DFT results

Crystal, Symmetry, Case, Theory, Remark, Result
rhombohedral VTaLi2O6, "R3, no. 146", "uniaxial [0001] strain of +3%, laterally clamped", MACE-MPA-0 (machine-learned potential), -, strain energy Es 5.561 meV atom⁻¹; uniaxial tensile stress (negative in compression) 5.632 GPa
orthorhombic Ge2ZrSiO6, "Pmm2, no. 25", -, DFT-PBE, -, electron effective mass m* 0.38 mₑ
rhombohedral BeMgSe2, "R-3m, no. 166", -, PET-MAD-S 1.6 (machine-learned potential), without LO-TO splitting, maximum zone-center phonon frequency (no LO-TO splitting) 426 cm^-1
rhombohedral HfZnP2, "R3m, no. 160", -, DFT-PBE, -, electron effective mass m* 0.86 mₑ